Computed values

crystal, symmetry, system, method, average volume per atom [A^3/atom]
cubic VFe3, Pm-3m, -, DFT-LDA, 10.4
rhombohedral CoPdSi4, R-3m, -, r2SCAN meta-GGA, 14.0
hexagonal W3GaC2, P6_3/mmc, (0001) in-plane biaxial strain of -1.6%, DFT (PBEsol), 12.0
hexagonal LuIrAl, P-62m, -, vdW-DF-C09, 18.0
orthorhombic Cd6SSe2Te3, Pmm2, -, PET-OMAD-S (machine-learned potential), 30.5
orthorhombic Ta3NbW2Ru2, Pmm2, -, r2SCAN meta-GGA, 16.3
tetragonal Ti5ZnTl2, I4/mmm, -, DFT (PBEsol), 17.5
rhombohedral Pb3GeSe4, R-3m, -, DFT (PBEsol), 26.6